First-principles data

Fe3CoMnNi (P4mm), +1.2% shear strain between [001] and [110] by PET-OMat-S (machine-learned potential) => E_strained − E_unstrained 3.555 meV/atom, shear stress σs 1.829 GPa
zirconium mononitride (P63/mmc), +1.5% equibiaxial strain in (10-10) by GGA-PBE (remark: doubtful) => ⟨vF⟩ 4.495 10⁵ m/s
wolframite-type ScNbO4 (P2/c), -1% biaxial strain in the (001) plane by GGA-PBEsol => E_strained − E_unstrained 2.424 meV/atom, mean biaxial stress (tension positive) -3.035 GPa
Ge2PbSeTe2 (P3m1) by GGA-PBEsol => density 7.067 g cm⁻³, mean NN distance 2.891 angstrom, unit-cell edge length a 4.204 angstrom, cell parameter along the c axis 10.54 angstrom, mean Pb-site bond distance (CN = 3) 2.930 angstrom
δ2-molybdenum mononitride, uniaxial strain ∥ [1-100]: -2% by GGA-PBE (remark: doubtful: the k-mesh, or the interpolation on it, may be too coarse) => DOS within ~0.2 eV of EF 0.479 states/eV per atom, ⟨vF⟩ 6.832 10⁵ m/s
cubic BTO, uniaxial strain ∥ [111]: +2% by GGA-PBEsol => E_strained − E_unstrained 4.601 meV/atom, uniaxial stress (tension positive) 5.929 GPa
F4KMnNa (I4mm) by GGA-PBEsol => average volume per atom 15.2 Å3/atom
BaBiFS2 (P4/nmm), lattice fixed to that of SrBiS2F by PBE+D3(BJ) (remark: without LO-TO splitting) => ω_max(Γ) 388 cm⁻¹